Simulation summary

crystal & symmetry & theory & result \\
\hline
LiAs$_2$O$_3$I & P321 & HSE06 & calculated band gap 3.30 eV \\
Ta4VWRu2 & I4/mmm & r2SCAN+rVV10 & largest atomic moment 0.26 μB; magnetisation 0.03 T; size of the spin polarisation at Fermi level 4 %; lead of parallel spins over the best other order 3 meV per magnetic atom \\
NaAlBr4 & I41/a & r2SCAN+rVV10 & net magnetic moment 0.00 μB per atom \\
Mg2TaN3 & Imm2 & r2SCAN & volume 10.4 Å³ per atom \\